{"formula": "Ge4SeS3", "sg": "P-1", "case": "I on Se's site, an ordered alloy", "xc": "r2SCAN+rVV10", "remark": "this charge state isn't settled", "Q_Bader(I), q = -1 [e]": -0.37}